In4NSb3 in Pmm2
functional: SevenNet-l3i5 (machine-learned potential)
volume: 31 Å³/atom

CsK$_2$Co$_3$Se$_6$ in C2/m, no. 12
functional: DFT-PBEsol
volume: 21 Å³/atom

Al$_2$B$_4$N$_5$P in R3, no. 146
functional: DFT-r2SCAN
volume: 9 Å³/atom

CsNaCrCl6 in P312
functional: HSE12s
net moment: 0.2 μB/atom

CuGa2S4 in I-4
functional: DFT-r2SCAN
energy of formation: -0.6 eV/atom

ordered Ba$_{0.375}$Sr$_{0.625}$Ge$_2$ in Pm, no. 6
functional: HISS
remark: doubtful: the cells may differ in a second way, such as a distortion that only some of them made, so their differences needn't come from the stated change
calculated smallest direct gap: 1.060 eV

Hg$_2$ZnSSe$_2$ in Imm2, no. 44
functional: r2SCAN+SOC
remark: doubtful: the gap is so narrow that the bands may be crossed or inverted
calculated smallest direct gap: 0.061 eV

Fe7Al2 in P-3m1, at 6 GPa
functional: DFT-PBEsol
lowest optical phonon at the zone centre (negative if imaginary): 146.9 cm⁻¹

YSH in P6$_3$/mmc, no. 194, +2% equibiaxial strain in (11-20)
functional: SCAN0
calculated band gap: 3.9 eV

Pd$_3$HgO$_6$ in Cmmm, no. 65, lattice fixed to that of Pd$_3$ZnO$_6$
functional: HISS
calculated smallest direct gap: 2.032 eV

BeCuAs in R-3m, no. 166
functional: DFT-r2SCAN
mean electron mass: 0.40 m_e

MnCo$_5$Pd$_2$ in I4/mmm, no. 139
functional: DFT-PBEsol
density of states within about 0.2 eV of the Fermi level: 1.109 states/eV per atom
spin polarisation near the Fermi level: -45.59 %
shear modulus (Hill average): 99.85 GPa
Young's modulus (Hill average): 257.0 GPa
elastic constant C11: 369.8 GPa
elastic constant C12: 82.41 GPa

CsRb$_2$Ir$_3$S$_6$ in Cm, no. 8, -2% equibiaxial strain in (001)
functional: PET-MAD-S 1.6+D3(BJ) (machine-learned potential)
volume: 21 Å³/atom

Ru4Al3Ge in P4/mmm
functional: WC
density of states within about 0.2 eV of the Fermi level: 0.704 states/eV per atom

In$_2$BiSbS$_6$ in Pmn2$_1$, no. 31
functional: r2SCAN+D3(BJ)-ATM
remark: doubtful
hole mass (harmonic mean over directions): 1.401 m_e

Pb$_6$CdSTe$_6$ in R3m, no. 160
functional: MACE-MPA-0 (machine-learned potential)
lowest optical phonon at the zone centre (negative if imaginary): 15.92 cm⁻¹